Simulation summary

| formula | space group | system | method | remark | result | experiment |
|---|---|---|---|---|---|---|
| Cu4TaNb3O12 | C2 | - | GGA-PBEsol | doubtful | hole mass (harmonic mean over directions) 4.582 m_e | - |
| NiZnYGe2 | I-4m2 | - | r²SCAN | - | volume 16.8 Å³ per atom | - |
| Mg2Pb2PAs3 | C2 | - | HSE | - | hole mass (harmonic mean over directions) 0.135 m_e | - |
| NiCoFe3 | Cmcm | - | PET-OMat-S (machine-learned potential) | - | volume 11.4 Å³ per atom | - |
| CsHPo | Amm2 | - | r²SCAN | - | lattice constant a 6.510 Å; lattice constant b 6.339 Å; lattice constant c 10.95 Å; density 5.042 g/cm³; mean distance to the nearest neighbour 2.432 Å; mean distance from Cs to its 4 nearest neighbours 3.361 Å | - |
| In5RuLa | P4/mmm | - | GGA-PBEsol | - | volume 23.5 Å³ per atom | - |
| Ca3SbBr2Cl | P4/mmm | - | r2SCAN+D3(BJ) | - | formation energy -2.12 eV per atom | - |
| HgMgS2 | P-4m2 | uniaxially strained by -3% along [100] | PET-OMAD-S (machine-learned potential) | - | volume 23.6 Å³ per atom | - |
| Ag2RbCsSe2 | P4mm | - | r²SCAN | - | calculated smallest direct gap 1.077 eV | - |
| ZnMg4S5 | R3m | - | GGA-PBEsol | without LO-TO splitting | highest zone-center phonon frequency 410 cm⁻¹ | - |
| K3FrBr4 | Cmmm | - | GGA-PBEsol | - | volume 38.9 Å³ per atom | - |
| SnRaF6 | R-3 | - | r²SCAN | - | lattice constant a 7.539 Å; lattice constant c 7.532 Å; density 6.165 g/cm³; mean distance to the nearest neighbour 2.087 Å; mean distance from F to its nearest neighbour 1.975 Å | - |
| SnPtS2Te2 | P3m1 | +1% biaxial strain in the (0001) plane | HSE06+D3(BJ) | - | volume 23.4 Å³ per atom | - |
| Ti3C | Immm | - | GGA-PBEsol | - | electron-phonon coupling constant λ 0.560; electrons' mean free path at 300 K 2.368 nm | - |
| Hg2SSe | I-42d | - | MACE-MPA-0 (machine-learned potential) | - | shear modulus (Hill average) 13.35 GPa; Young's modulus (Hill average) 36.32 GPa; elastic constant C11 52.41 GPa; elastic constant C12 39.07 GPa; elastic constant C13 38.98 GPa; elastic constant C33 52.08 GPa | - |
| K2Na2SeTe | P4mm | - | LDA | - | mean electron effective mass 0.22 electron masses | - |
| Ni2VSi2 | I4/mmm | - | PET-OMat-S (machine-learned potential) | - | shear modulus (Hill average) 48.22 GPa; Young's modulus (Hill average) 132.7 GPa; elastic constant C11 206.3 GPa; elastic constant C12 181.4 GPa; elastic constant C13 130.5 GPa; elastic constant C33 320.6 GPa | - |
| 3R-tungsten disulfide | R3m | at 3 GPa | rev-vdW-DF2 | - | lattice constant a 3.152 Å; lattice constant c 17.81 Å; density 8.058 g/cm³; mean distance to the nearest neighbour 2.408 Å; shortest distance from W to its first shell of neighbours 2.408 Å; longest distance from W to its first shell of neighbours 2.409 Å | WS2 (3R, R3m) at ambient pressure: a = 3.16, c = 18.45 Å, density 7.73 g/cm³ |
| PbFe3Si2 | P-6m2 | - | GGA-PBEsol | - | transverse speed of sound in a polycrystal 2.455 km/s; elastic Debye temperature 335.3 K | - |
| Al7Zr4B | P-6m2 | - | PET-OMAD-S (machine-learned potential) | - | volume 16.9 Å³ per atom | - |
| chalcopyrite silver aluminum selenide | - | uniaxially strained by -1% along [100] | DD-RSH-CAM | - | calculated smallest direct gap 2.827 eV | unstrained AgAlSe2 (chalcopyrite, I-42d): band gap 2.55 eV |
| In2NiY | Cmcm | - | AM05 | - | density of states within about 0.4 eV of the Fermi level 0.475 states/eV per atom | - |
| Al2Mo5TiC4 | P3m1 | - | PET-OMAD-S (machine-learned potential) | - | bulk modulus 199 GPa | - |
| HfS | I41md | -3% biaxial strain in the (001) plane, other dimensions held | GGA-PBEsol | - | energy relative to the unstrained cell 41.54 meV/atom; mean in-plane stress, positive in tension -14.29 GPa | - |